Calculated properties

Calculations on an In atom (bonded to 5 O; 3.38 Å from the defect) at interstitial H (charge +1; as a hydroxyl; nearest metals Zn at 2.5 Å, Zn at 2.5 Å, In at 2.8 Å, In at 2.8 Å and Ga at 2.9 Å) in amorphous InGaZnO4 with a low mass density of 5.24 g cm⁻³ with LAK on r2SCAN geometries (remark: such values missed their lab check, which had only other elements; a learned potential made the glass; includes a lasting rearrangement of the glass; the sign means little, as η is near 1) yield a ¹¹⁵In quadrupolar coupling constant C_Q of -199 MHz.